{"formula": "free-standing (101) slab of tetragonal (P42/nmc) HfO₂ with 6 cation layers", "case": "indexed on a 3.6 × 3.6 × 5.2 Å cell, bare, doped with 1 Ti for Hf per 45 Å² cell, dopants in the outermost cation layer", "xc": "one-shot HSE06 on r2SCAN+rVV10 orbitals and geometries", "remark": "the same calculation in r2SCAN+rVV10 missed its lab check; includes the doped film's leaving its phase", "segregation energy ΔE_seg with respect to the slab's middle layers (negative values favour segregation) [eV per Ti]": -1.277}
{"formula": "m-ZrO₂ (1̄11) slab in vacuum (P21/c, 6 cation layers)", "case": "bare, doped with 1 Ti for Zr per 44 Å² cell, dopants in the outermost cation layer", "xc": "r2SCAN on r2SCAN+rVV10 geometries", "remark": "the same calculation in r2SCAN+rVV10 missed its lab check", "segregation energy ΔE_seg with respect to the slab's middle layers (negative values favour segregation) [eV per Ti]": -0.172}